* gaseous Ir(iPr-amd)(CO), name: carbonyl(N,N'-diisopropylacetamidinato)iridium: G0W0@ωB97X-D3(BJ)//ωB97X-D3(BJ) (remark: not checked against measurements) binding energy of the occupied level numbered 7 from the HOMO, degenerate sets counted once 11.7 eV, binding energy of the occupied level numbered 8 from the HOMO, degenerate sets counted once 12.6 eV, binding energy of the occupied level numbered 9 from the HOMO, degenerate sets counted once 12.9 eV, binding energy of the occupied level numbered 10 from the HOMO, degenerate sets counted once 13.2 eV, binding energy of the occupied level numbered 11 from the HOMO, degenerate sets counted once 13.7 eV, binding energy of the occupied level numbered 12 from the HOMO, degenerate sets counted once 14.4 eV
* gaseous SiCl2(PMe3), name: dichloro(trimethylphosphine)silicon: G0W0@ωB97X-D3(BJ)//ωB97X-D3(BJ) binding energy of the occupied level numbered 7 from the HOMO, degenerate sets counted once 12.5 eV, binding energy of the occupied level numbered 8 from the HOMO, degenerate sets counted once 13.1 eV, binding energy of the occupied level numbered 9 from the HOMO, degenerate sets counted once 14.6 eV, binding energy of the occupied level numbered 10 from the HOMO, degenerate sets counted once 15.2 eV, binding energy of the occupied level numbered 11 from the HOMO, degenerate sets counted once 15.4 eV, binding energy of the occupied level numbered 12 from the HOMO, degenerate sets counted once 15.9 eV
* gaseous TiF2Cl, name: chlorodifluorotitanium: G0W0@ωB97X-D3(BJ)//ωB97X-D3(BJ) (remark: not checked against measurements) binding energy of the occupied level numbered 7 from the HOMO, degenerate sets counted once 16.2 eV, binding energy of the occupied level numbered 8 from the HOMO, degenerate sets counted once 16.4 eV, binding energy of the occupied level numbered 9 from the HOMO, degenerate sets counted once 24.7 eV, binding energy of the occupied level numbered 10 from the HOMO, degenerate sets counted once 36.2 eV
* gaseous Hf(NMe2)3(NSi2H6), name: tris(dimethylamido)(disilylamido)hafnium: G0W0@ωB97X-D3(BJ)//ωB97X-D3(BJ) (remark: not checked against measurements) binding energy of the occupied level numbered 7 from the HOMO, degenerate sets counted once 11.6 eV, binding energy of the occupied level numbered 8 from the HOMO, degenerate sets counted once 12.1 eV, binding energy of the occupied level numbered 9 from the HOMO, degenerate sets counted once 12.9 eV, binding energy of the occupied level numbered 10 from the HOMO, degenerate sets counted once 13.1 eV, binding energy of the occupied level numbered 11 from the HOMO, degenerate sets counted once 13.4 eV, binding energy of the occupied level numbered 12 from the HOMO, degenerate sets counted once 13.8 eV
* gaseous GaMe(NHMe), name: methyl(methylamido)gallium: G0W0@ωB97X-D3(BJ)//ωB97X-D3(BJ) (remark: not checked against measurements) binding energy of the occupied level numbered 7 from the HOMO, degenerate sets counted once 14.0 eV, binding energy of the occupied level numbered 8 from the HOMO, degenerate sets counted once 14.5 eV, binding energy of the occupied level numbered 9 from the HOMO, degenerate sets counted once 14.7 eV, binding energy of the occupied level numbered 10 from the HOMO, degenerate sets counted once 16.1 eV, binding energy of the occupied level numbered 11 from the HOMO, degenerate sets counted once 21.4 eV, binding energy of the occupied level numbered 12 from the HOMO, degenerate sets counted once 22.0 eV
* gaseous La(NH2)(NEtMe)2, name: amidobis(ethylmethylamido)lanthanum: G0W0@ωB97X-D3(BJ)//ωB97X-D3(BJ) (remark: not checked against measurements) binding energy of the occupied level numbered 7 from the HOMO, degenerate sets counted once 11.9 eV, binding energy of the occupied level numbered 8 from the HOMO, degenerate sets counted once 12.2 eV, binding energy of the occupied level numbered 9 from the HOMO, degenerate sets counted once 12.4 eV, binding energy of the occupied level numbered 10 from the HOMO, degenerate sets counted once 13.2 eV, binding energy of the occupied level numbered 11 from the HOMO, degenerate sets counted once 14.1 eV, binding energy of the occupied level numbered 12 from the HOMO, degenerate sets counted once 14.3 eV
* gaseous SiH2(NCMe), name: (acetonitrile)dihydridosilicon: G0W0@ωB97X-D3(BJ)//ωB97X-D3(BJ) binding energy of the occupied level numbered 7 from the HOMO, degenerate sets counted once 19.1 eV
* gaseous AsHMe2, name: dimethylarsine: G0W0@ωB97X-D3(BJ)//ωB97X-D3(BJ) (remark: not checked against measurements) binding energy of the occupied level numbered 7 from the HOMO, degenerate sets counted once 22.4 eV, binding energy of the occupied level numbered 8 from the HOMO, degenerate sets counted once 23.4 eV
* gaseous SeH(OEt), name: ethoxohydridoselenium: G0W0@ωB97X-D3(BJ)//ωB97X-D3(BJ) binding energy of the occupied level numbered 7 from the HOMO, degenerate sets counted once 14.6 eV, binding energy of the occupied level numbered 8 from the HOMO, degenerate sets counted once 16.5 eV
* gaseous SF3Cl, name: chlorotrifluorosulfur: G0W0@ωB97X-D3(BJ)//ωB97X-D3(BJ) binding energy of the occupied level numbered 7 from the HOMO, degenerate sets counted once 16.3 eV, binding energy of the occupied level numbered 8 from the HOMO, degenerate sets counted once 17.6 eV, binding energy of the occupied level numbered 9 from the HOMO, degenerate sets counted once 19.0 eV, binding energy of the occupied level numbered 10 from the HOMO, degenerate sets counted once 19.8 eV, binding energy of the occupied level numbered 11 from the HOMO, degenerate sets counted once 19.9 eV
* gaseous Pd(OH)2, name: dihydroxopalladium: G0W0@ωB97X-D3(BJ)//ωB97X-D3(BJ) (remark: not checked against measurements) binding energy of the occupied level numbered 7 from the HOMO, degenerate sets counted once 12.0 eV, binding energy of the occupied level numbered 8 from the HOMO, degenerate sets counted once 12.2 eV, binding energy of the occupied level numbered 9 from the HOMO, degenerate sets counted once 13.3 eV, binding energy of the occupied level numbered 10 from the HOMO, degenerate sets counted once 14.2 eV, binding energy of the occupied level numbered 11 from the HOMO, degenerate sets counted once 15.7 eV, binding energy of the occupied level numbered 12 from the HOMO, degenerate sets counted once 17.0 eV
* gaseous As(SMe)3, name: tris(methanethiolato)arsine: G0W0@ωB97X-D3(BJ)//ωB97X-D3(BJ) binding energy of the occupied level numbered 7 from the HOMO, degenerate sets counted once 12.2 eV, binding energy of the occupied level numbered 8 from the HOMO, degenerate sets counted once 12.5 eV, binding energy of the occupied level numbered 9 from the HOMO, degenerate sets counted once 13.7 eV, binding energy of the occupied level numbered 10 from the HOMO, degenerate sets counted once 14.7 eV, binding energy of the occupied level numbered 11 from the HOMO, degenerate sets counted once 15.2 eV, binding energy of the occupied level numbered 12 from the HOMO, degenerate sets counted once 17.3 eV
* gaseous Fe(allyl)2, name: bis(allyl)iron: G0W0@ωB97X-D3(BJ)//ωB97X-D3(BJ) (remark: not checked against measurements) binding energy of the occupied level numbered 7 from the HOMO, degenerate sets counted once 9.0 eV, binding energy of the occupied level numbered 8 from the HOMO, degenerate sets counted once 9.4 eV, binding energy of the occupied level numbered 9 from the HOMO, degenerate sets counted once 9.4 eV, binding energy of the occupied level numbered 10 from the HOMO, degenerate sets counted once 10.6 eV, binding energy of the occupied level numbered 11 from the HOMO, degenerate sets counted once 10.7 eV, binding energy of the occupied level numbered 12 from the HOMO, degenerate sets counted once 12.0 eV
* gaseous MoF2Cl2, name: dichlorodifluoromolybdenum: G0W0@ωB97X-D3(BJ)//ωB97X-D3(BJ) (remark: not checked against measurements) binding energy of the occupied level numbered 7 from the HOMO, degenerate sets counted once 13.2 eV, binding energy of the occupied level numbered 8 from the HOMO, degenerate sets counted once 13.8 eV, binding energy of the occupied level numbered 9 from the HOMO, degenerate sets counted once 14.0 eV, binding energy of the occupied level numbered 10 from the HOMO, degenerate sets counted once 14.1 eV, binding energy of the occupied level numbered 11 from the HOMO, degenerate sets counted once 14.2 eV, binding energy of the occupied level numbered 12 from the HOMO, degenerate sets counted once 15.4 eV
* gaseous Ni(vtms)(CO)3, name: tricarbonyl(vinyltrimethylsilane)nickel: G0W0@ωB97X-D3(BJ)//ωB97X-D3(BJ) (remark: not checked against measurements) binding energy of the occupied level numbered 7 from the HOMO, degenerate sets counted once 11.2 eV, binding energy of the occupied level numbered 8 from the HOMO, degenerate sets counted once 13.7 eV, binding energy of the occupied level numbered 9 from the HOMO, degenerate sets counted once 14.3 eV, binding energy of the occupied level numbered 10 from the HOMO, degenerate sets counted once 14.6 eV, binding energy of the occupied level numbered 11 from the HOMO, degenerate sets counted once 14.6 eV, binding energy of the occupied level numbered 12 from the HOMO, degenerate sets counted once 14.7 eV
* gaseous OsBr4, name: osmium tetrabromide: G0W0@ωB97X-D3(BJ)//ωB97X-D3(BJ) (remark: not checked against measurements; a ground state's spin is unsure) binding energy of the occupied level numbered 7 from the HOMO, degenerate sets counted once 24.3 eV, binding energy of the occupied level numbered 8 from the HOMO, degenerate sets counted once 24.7 eV